Calculated properties

According to RPBE on rescaled PBEsol geometries, a freestanding 0.48-nm-diameter nanowire oriented along the [100] direction of Ni (nickel) (No. 225) (6 atoms in one repeat length) (remark: this method missed its lab check on elements' work functions) has a WF of 4.15 eV.
At the r²SCAN ΔSCF on r²SCAN+rVV10 geometries level, an O atom (bonded to C and Hf; one of 3 alike) of intact adsorbed Hf(OEt)4 on amorphous Al2O3 with 7.2 OH per nm² (coverage 0.45 per nm²) (remark: its lab check passed, but had no case like this; one small patch, and a learned potential made the glass; the surface is metastable, as it has a lower form; a bond of the surface opens) shows a binding energy E_b of the oxygen 1s level with respect to the vacuum level of the surface without adsorbates (calibrated to one measured line) of 535.39 eV, an E_B(O 1s) − E_B(substrate O 1s) of -0.64 eV, an initial-state term of ΔE_B(O 1s) relative to the substrate line of -0.53 eV and a final-state relaxation term in BE(O 1s) − BE(substrate O 1s) of -0.11 eV.
According to r2SCAN, Bi on Y's site in cubic Y2O3 (Ia-3) (in its lowest form at each charge) (remark: not checked against measurements) has a trace of the relaxation volume tensor for q = -2, E_F at the VBM of 16.5 Å³, a relaxation volume of the defect with charge -2, electron chemical potential at the CBM of 7.8 Å³, a min. slope of formation energy vs. (001) biaxial tensile strain across orientational variants of the defect, q = -2, E_F = VBM of -161 meV/%, a (dE_f/dε_∥)_max over orientations, (001) biaxial strain, tension positive, q = -2, E_F = E_VBM of -149 meV/%, a rate of change of the formation energy with uniaxial-stress tensile strain along [110], q = -2, Fermi energy at the valence band edge, lowest value over orientations of -78 meV/% and a max. dE_f/dε over orientations (uniaxial stress ∥ [110], tensile ε > 0, q = -2, E_F = E_VBM) of -42 meV/%.
At the DD-r²SCAN level, Au on Si's site next to interstitial Mn in diamond cubic Si (Fd-3m) (net spin 3 μB at charge +1 and 4 μB at charge 0) (remark: may be a broken-symmetry spin state; such values missed their lab check) shows a full width at half maximum of the emission band at 0 K for electron capture at charge +1 of 0.09 eV and a luminescence band width at 0 K for capture of a hole by the defect with charge 0 of 0.10 eV.
At the r2SCAN level, Ge on Si's site next to interstitial Na in alpha-quartz SiO2 (P3221) (net spin 0 μB at charge +1 and 1 μB at charge 0, in a metastable form at charge 0) (remark: one charge is never the lowest (negative U); such energies were too low in their lab check) shows an E_abs for electron photoemission to the conduction band from q = 0 (vertical) of 4.01 eV and an E_em for hole capture at q = 0 (vertical, if radiative) of 2.60 eV.
At the DD-PBE0 on HSE06 geometries level, Co at a substitutional site in C (carbon) (No. 227) (charge -1, spin 1, about C3v symmetry, nucleus: C with 4 C at 1.52 to 1.56 Å, 2.49 Å from the atom with the most spin, mean of 3 alike) shows a carbon-13 contact hyperfine coupling of -4.52 MHz, a b(¹³C) (where A∥ = a + 2b) of 0.70 MHz and a net unpaired spin inside the atomic Voronoi polyhedron of -0.003 electrons.
At the HSE06 level, Sc on Mg's site next to a vacancy of O in MgO (Fm-3m) (charge 0, spin 1/2, about C2v symmetry, nucleus: O with 5 Mg at 2.07 to 2.11 Å and 1 Sc at 2.25 Å, 2.25 Å from the atom with the most spin) shows a ¹⁷O isotropic hyperfine coupling constant of 0.51 MHz, a ¹⁷O anisotropic hfi parameter (A∥ − a)/2 of -1.79 MHz, a ¹⁷O quadrupole coupling constant of -0.33 MHz, an electric field gradient asymmetry parameter of 0.07, a net unpaired spin inside the atomic Voronoi polyhedron of 0.019 electrons and a p-orbital spin population in the atom's PAW sphere of 0.004 electrons.
At the rev-vdW-DF2 level, AlH(CH3)2(ads) → Al(CH3)2(ads) + H(ads) on Al3Ta(110) (Al termination, I precoverage 5.7 nm⁻²) (slab area 1.4 × 10⁻¹⁴ cm² per cell) (remark: this method puts whole depositions too far uphill; an adsorbed state may be short-lived) shows a reaction energy relative to isolated adsorbed species, without coadsorbate interactions of -0.45 eV.
At the RPBE//rev-vdW-DF2 level, iodine loss from adsorbed SiCl3I (SiCl3I* → SiCl3* + I*) on the Ni/Si-terminated NiSi(010) slab with bulk axes b < a < c (remark: the reactant is unbound in this method, so this means little) shows a barrier height from the adsorbed reactant to the transition state of 0.53 eV.
According to HSE06 on r²SCAN geometries, an O atom (bonded to 3 Ga at 1.87 to 1.96 Å) in amorphous InGaZnO_x (In/Ga/Zn molar ratio 1/2/1) (quenched structure 7, no defects) (remark: such values missed their lab check; a learned potential made the glass) has a ¹⁷O quadrupolar coupling constant C_Q of 6.14 MHz.
At the PBEsol level, the band of the C-H stretch of CH3 bonded to three Mo (one mode per cell) at the reacting site before the step Me* → CH2* + H* (earlier: Me is adsorbed alone) on bare Mo(110) (1.1 nm² cell) (remark: not checked against measurements) shows an infrared intensity per cell for polarization perpendicular to the surface of 0.1 km/mol.
At the PBE0-D3(BJ)/SMD//B3LYP-D4 level, Si–Si bond cleavage in the silicon cluster model SiF3-SiH3 by OH⁻ in the presence of N(CH3)4⁺ in aqueous solution (with 3 extra water molecules treated explicitly, 1 mol L⁻¹ preassembled etchant, via an associative pathway) (remark: this method missed its lab check; no saddle was found, so a constrained structure stands in for it) shows a Gibbs energy of activation for TS1 measured from the separated reactants (Si-O formation and H transfer, 25 °C) of 35.0 kJ/mol.
According to HSE06-D3//r²SCAN+rVV10, pyridine adsorbed on fluorinated anatase TiO2(001), with 4.7 terminal F per nm² (molecularly adsorbed at 0.78 per nm²) (remark: not checked against measurements; the real surface's reconstruction is left out) has an E_ads (negative for stable adsorption) of -1.32 eV.
According to HSE06 ΔSCF, an O atom (bonded to 2 Si at 1.61 to 1.63 Å with an angle of 149°; 2.2 Å from the defect's centre; at the Si0.75Ge0.25/SiO2 interface at the channel's lower face) at a Si dangling bond (backed by two Ge and one O) with added Br (charge 0; 0.6 Å into the amorphous SiO2 from the Si0.75Ge0.25/SiO2 interface at the channel's lower face) in a stack of HfO2/SiO2 on Si0.75Ge0.25(001) strained to Si (remark: atoms' shifts narrowly missed their lab check; one small model of the interface; the alloy is an ordered stand-in) has a defect-induced shift in the O 1s binding energy of the same atom of 0.06 eV.
According to r2SCAN, an O atom (neighbours Ga at 1.80 Å (which has 4 O), In at 2.05 Å (5 O), Zn at 2.08 Å (5 O); 2.51 Å from the defect) at an O vacancy holding two H (charge 0; as two H on metals; the missing O was bonded to 1 Ga and 3 Zn; nearest metals Zn at 1.9 Å, Zn at 2.0 Å, Zn at 2.5 Å, Ga at 3.2 Å and Zn at 3.3 Å) in amorphous In-Ga-Zn oxide (In:Ga:Zn = 2:1:3) (remark: such values missed their lab check; a learned potential made the glass) has a ¹⁷O quadrupolar coupling constant C_Q of 4.25 MHz and a quadrupolar asymmetry parameter η_Q of 0.70.
At the r²SCAN with HSE06 band edges level, the Li interstitial in Ga7AlAs8 (No. 216) (chemically ordered alloy) (remark: a lower state may be missing) shows a most positive thermodynamically stable charge state of 1 e and a minimum stable charge state of 0.00 e.